{"compound": "pseudomorphic Si0.5Ge0.5 on Si(001)", "system": "Ge atom (bonded to 2 Si at 2.38 Å and 2 Ge at 2.42 to 2.44 Å; 4.4 Å from the defect's centre; 0.7 Å into the Si0.5Ge0.5 from the interface) at interstitial H (charge -1; 0.5 Å into the Si from the interface) in a stack", "method": "r²SCAN ΔSCF on HSE06 geometries", "remark": "atoms' shifts narrowly missed their lab check; one small model of the interface", "ΔEB(Ge 2p) relative to the same atom in the defect-free system [eV]": -0.22}
{"compound": "diamond-cubic germanium", "system": "gold on a lattice site (Au(Ge)), at the measured lattice, charge -1, atom: Ge with 3 Ge at 2.41 to 2.47 Å and 1 Au at 2.45 Å, 2.5 Å from the defect", "method": "r²SCAN ΔSCF", "remark": "such values missed their lab check; the ground state's spin is unsure; one k-point can split like atoms by about 0.3 eV; less sure, as charge may have moved towards the hole", "Ge 2p core-level binding energy shift from the defect-free crystal [eV]": -0.44, "final-state contribution to the Ge 2p core-level shift relative to the perfect crystal [eV]": -0.18}
{"compound": "cubic yttria", "system": "germanium–germanium defect pair (Ge(Y)–Ge(Y)), charge -2, on the Y site with 6 O at 2.25 to 2.33 Å and the Y site with 6 O at 2.28 Å, atom: Ge with 3 O at 1.86 to 2.10 Å, part of the defect", "method": "r²SCAN ΔSCF", "remark": "such values missed their lab check", "Ge 2p core-level shift with respect to Ge_Y in the +1 charge state [eV]": -2.55, "initial-state term of ΔEB(Ge 2p) (reference: Ge on the Y site, defect charge +1) [eV]": -2.42, "final-state contribution to the Ge 2p core-level shift relative to Ge on the Y site in charge state +1 [eV]": -0.13}
{"compound": "SiO2/strained-Si0.75Ge0.25(001) (in-plane lattice constant of Si)", "system": "Ge atom (bonded to 3 Si at 2.42 to 2.59 Å and 1 Ge at 2.43 Å; 3.6 Å from the defect's centre; 6.5 Å into the Si0.75Ge0.25 from the other interface) at a Si vacancy (charge -1; spin moment 1 μB; 8.9 Å into the Si0.75Ge0.25 from the interface) in a stack", "method": "r²SCAN ΔSCF on HSE06 geometries", "remark": "atoms' shifts narrowly missed their lab check; one small model of the interface; the alloy is an ordered stand-in; the mean of any spin-split line", "Ge 2p XPS peak shift towards higher binding energy from the mean peak position inside defect-free Si0.75Ge0.25 [eV]": -0.50}